{"formula": "ordered CaPtSi₀.₇₅Ge₀.₂₅", "sg": "No. 146", "xc": "DFT-r2SCAN", "bulk elastic modulus [GPa]": 89}
{"formula": "HfZr₂Ir₂Cu", "sg": "No. 12", "xc": "SevenNet-0 (machine-learned potential)", "remark": "doubtful: it relaxed to a cell whose proportions differ from the given one's by over 8%", "bulk elastic modulus [GPa]": 151}
{"formula": "ordered Ta₀.₂₅Nb₀.₇₅Ir₂", "sg": "No. 1", "xc": "PET-OMat-S (machine-learned potential)", "bulk elastic modulus [GPa]": 276}
{"formula": "Ti4Ru2Ir", "sg": "P-1", "xc": "PET-OMat-S (machine-learned potential)", "bulk elastic modulus [GPa]": 192}
{"formula": "In₃Se₂", "sg": "No. 43", "xc": "DFT-PBEsol", "bulk elastic modulus [GPa]": 40}
{"formula": "AuAlS2", "sg": "Ibam", "xc": "rev-vdW-DF2", "bulk elastic modulus [GPa]": 30}
{"formula": "La6NiSn2", "sg": "Fm-3m", "xc": "DFT-PBEsol", "bulk elastic modulus [GPa]": 44}
{"formula": "MoWPd4", "sg": "Pmmn", "xc": "PET-OMat-S (machine-learned potential)", "bulk elastic modulus [GPa]": 210}
{"formula": "ordered Cs₀.₅Rb₀.₅VN₂", "sg": "No. 216", "xc": "DFT-HSE06", "bulk elastic modulus [GPa]": 120}
{"formula": "Pt₅Ni₃", "sg": "No. 123", "xc": "DFT-PBEsol", "bulk elastic modulus [GPa]": 258}
{"formula": "CdZn4Se4Te", "sg": "Imm2", "xc": "DFT-PBEsol", "bulk elastic modulus [GPa]": 59}
{"formula": "ordered Al₀.₂₅Ga₀.₇₅P₀.₅Sb₀.₅", "sg": "No. 6", "xc": "DFT-r2SCAN", "bulk elastic modulus [GPa]": 68}